Calculated properties

Within r²SCAN+U, tetragonal V2Cd2O7 (I41md) is found to have a volumetric mass density of 5.80 g/cm³ and an energy relative to competing phases of 60 meV/atom.

rhombohedral InZn3Mg12Se16 (R3m) was studied in DFT (r2SCAN), where its volumetric mass density equals 3.74 g/cm³, its energy relative to competing phases equals 44 meV/atom and its cohesive energy Ec equals 3.38 eV per atom.

tetragonal KGe4Nb16Te16 (P4/m) was studied in r²SCAN+rVV10, where its volumetric mass density equals 6.00 g/cm³, its energy relative to competing phases equals 2 meV/atom, its cohesive energy Ec equals 5.09 eV per atom and its total DOS at the Fermi energy equals 0.11 per eV per atom.

In experiments on Ga2O3 (R-3c), the density is 6.4762 g/cm³ (α (corundum type), 297 K, X-ray density). In experiments on Ga2O3 (C2/m), the cohesive energy is 4.94 eV per atom (heats of formation). corundum-type Ga2O3 was studied in DFT (r2SCAN), where its volumetric mass density equals 6.46 g/cm³, its energy relative to competing phases equals 18 meV/atom and its cohesive energy Ec equals 4.91 eV per atom.

When CsGe (P-43n) is measured, the density is 4.28 g/cm³ (cubic). cubic CsGe (P-43n) was studied in DFT (r2SCAN), where its volumetric mass density equals 4.19 g/cm³, its energy relative to competing phases equals -163 meV/atom and its cohesive energy Ec equals 2.60 eV per atom.

Within DFT (r2SCAN), orthorhombic WTi3C4 (Cmmm) is found to have a volumetric mass density of 7.69 g/cm³, an energy relative to competing phases of 23 meV/atom, a cohesive energy Ec of 7.34 eV per atom and a total DOS at the Fermi energy of 0.33 per eV per atom.

Ni8Zn3Ga3Sn10 (R3m) was studied in OFR2, where its volumetric mass density equals 8.14 g/cm³ and its total DOS at the Fermi energy equals 0.34 per eV per atom.

Within DFT (r2SCAN), Bi2NiO4 (P42/mbc) is found to have a volumetric mass density of 8.15 g/cm³, an energy relative to competing phases of 34 meV/atom and a cohesive energy Ec of 4.16 eV per atom.

Within DFT (r2SCAN), hexagonal PbInNb16Si6C8 (P-62m) is found to have a volumetric mass density of 7.43 g/cm³, an energy relative to competing phases of 91 meV/atom, a cohesive energy Ec of 6.72 eV per atom and a total DOS at the Fermi energy of 0.38 per eV per atom.

hexagonal Hf4Au3Na5O12 (P-62m) was studied in DFT (r2SCAN), where its volumetric mass density equals 8.25 g/cm³, its energy relative to competing phases equals 50 meV/atom and its cohesive energy Ec equals 5.61 eV per atom.

Within LAK, orthorhombic Al7Zn2Na2P9 (Imm2) is found to have a volumetric mass density of 2.55 g/cm³ and an energy relative to competing phases of 29 meV/atom.

Within DFT (r2SCAN), hexagonal Mo3TaN6 (P63/mcm) is found to have a volumetric mass density of 9.07 g/cm³, an energy relative to competing phases of 185 meV/atom, a cohesive energy Ec of 5.93 eV per atom and a total DOS at the Fermi energy of 0.37 per eV per atom.